{"formula": "Zr3TiS4Se4", "case": "sheet", "xc": "HSE03", "remark": "doubtful", "IP [eV]": 5.94}
{"formula": "O3 Pd1 Se1", "sg": "C2/m", "case": "nanosheet, 3 layers", "xc": "HISS", "IP [eV]": 6.98}
{"formula": "(110) NaCl-type SrS surface", "case": "4.2 Å film", "xc": "HISS", "IP [eV]": 5.58}
{"formula": "F8 Mg1 O2 V2", "sg": "C2/m", "case": "nanosheet, 1 layer", "xc": "r2SCAN+D3(BJ)", "IP [eV]": 10.24}
{"formula": "(100) As1 F1 Sr1 Zn1 surface", "sg": "P4/nmm", "case": "4.1 Å film", "xc": "DFT (r2SCAN)", "IP [eV]": 4.24}
{"formula": "zirconium bromide (ZrBr2)", "sg": "R-3", "case": "(10-11) face, 14.5 Å film", "xc": "DFT (r2SCAN)", "IP [eV]": 4.84}
{"formula": "sodium titanium nickel sulfide (Na2TiNi2S4)", "sg": "C2/m", "case": "(010) face, 5.2 Å film", "xc": "DFT (r2SCAN)", "IP [eV]": 4.26}
{"formula": "magnesium beryllium telluride (MgBe2Te3)", "sg": "Cc", "case": "(010) face, 6.3 Å film", "xc": "DFT (PBEsol)", "IP [eV]": 5.31}
{"formula": "(110) chalcopyrite In0.5Ga0.5Sb surface", "case": "6.7 Å film", "xc": "DFT (r2SCAN)", "IP [eV]": 4.83}
{"formula": "Br1 Te1 Y1", "sg": "Pmmn", "case": "nanosheet, 2 layers", "xc": "HSE06+D3", "IP [eV]": 5.96}
{"formula": "rubidium copper telluride (RbCuTe3)", "sg": "C2/c", "case": "(001) face, 3.8 Å film", "xc": "DFT (PBEsol)", "IP [eV]": 4.75}
{"formula": "(10-10) ordered PbS0.5Se0.25Te0.25 surface", "sg": "R-3m", "case": "6.2 Å film", "xc": "DFT (r2SCAN)", "IP [eV]": 4.71}
{"formula": "Al1 B3 N2 P2", "sg": "Cm", "case": "nanosheet, 1 layer", "xc": "r2SCAN+D3(BJ)", "remark": "doubtful", "IP [eV]": 5.52}
{"formula": "cesium lithium iron chloride (Cs2LiFeCl6)", "case": "(110) thin film, about 14 Å thick, with F for the outermost Cl", "xc": "hybrid DFT (HSE06)", "IP [eV]": 7.49}
{"formula": "SrZnCl4", "sg": "I41/a", "case": "(001) surface, 14.3 Å film", "xc": "optB86b-vdW", "IP [eV]": 7.70}
{"formula": "InI2", "case": "(001) film, about 11 Å thick", "xc": "DFT-LDA", "IP [eV]": 5.83}
{"formula": "calcium copper arsenide (CaCuAs)", "sg": "I4_1md", "case": "(110) face, 4.3 Å film", "xc": "DFT-LDA", "IP [eV]": 3.93}
{"formula": "(001) orthorhombic perovskite BaHfS3 surface", "case": "3.5 Å film", "xc": "DFT (PBEsol)", "IP [eV]": 4.78}
{"formula": "barium calcium iron oxide (Ba2CaFeO6)", "sg": "Fm-3m", "case": "(110) face, 5.8 Å film", "xc": "DFT-LDA", "IP [eV]": 4.51}
{"formula": "(11-20) Cl6 K1 Mg1 Sb1 surface", "sg": "P312", "case": "10.0 Å film", "xc": "hybrid DFT (HSE06)", "IP [eV]": 7.60}
{"formula": "Cs2In2As2O", "sg": "C2/m", "case": "(010) surface, 4.3 Å film", "xc": "hybrid DFT (HSE06)", "IP [eV]": 2.89}
{"formula": "copper chromium selenide (Cu2CrSe4)", "sg": "I-42m", "case": "nanosheet, 1 layer", "xc": "r2SCAN+rVV10", "IP [eV]": 5.10}
{"formula": "YSc2N3", "sg": "P4/nmm", "case": "(100) surface, 9.8 Å film", "xc": "DFT-LDA", "IP [eV]": 3.13}
{"formula": "As1 Mg1 P1 Si1", "case": "(010) thin film, about 8 Å thick ({110} on the underlying tetragonal axes), with Bi for the outermost As", "xc": "DFT-LDA", "IP [eV]": 5.02}
{"formula": "(010) ordered Ga0.2Al0.8P0.8As0.2 surface", "sg": "Cm", "case": "7.8 Å film", "xc": "TASK", "IP [eV]": 5.97}
{"formula": "(010) Cu2 Mg1 S1 Se3 Si1 surface", "sg": "Cm", "case": "7.9 Å film", "xc": "SCAN+rVV10", "IP [eV]": 5.74}
{"formula": "(100) As1 Ga3 N1 P1 surface", "sg": "Imm2", "case": "3.7 Å film", "xc": "DFT (r2SCAN)", "IP [eV]": 4.95}
{"formula": "Ga3Al2NP4", "case": "(010) film, about 8 Å thick (on the ordered crystal's own axes)", "xc": "hybrid DFT (HSE06)", "IP [eV]": 6.09}
{"formula": "Sb5 Sc1 Se3 Te6", "sg": "Cm", "case": "nanosheet, 2 layers", "xc": "MS1", "remark": "doubtful", "IP [eV]": 5.08}
{"formula": "Li2CaBr4", "sg": "C2/m", "case": "(110) surface, 4.0 Å film", "xc": "TASK", "IP [eV]": 7.32}
{"formula": "(11-20) Ac2 S2 Te1 surface", "sg": "P-3m1", "case": "9.7 Å film", "xc": "DFT (r2SCAN)", "IP [eV]": 4.55}
{"formula": "B2NP", "sg": "P-4m2", "case": "(100) surface, 7.2 Å film", "xc": "DFT (r2SCAN)", "IP [eV]": 4.96}